PBEsol gives Mo-doped Σ9 (221)[1-10] symmetric tilt grain boundary of fcc Rh (solute coverage of one atom per 0.87 nm²) (remark: the same calculation in r2SCAN missed its lab check) a segregation energy at the most stable site, relative to a substitutional site in bulk Rh (negative = favorable segregation) of -0.16 eV.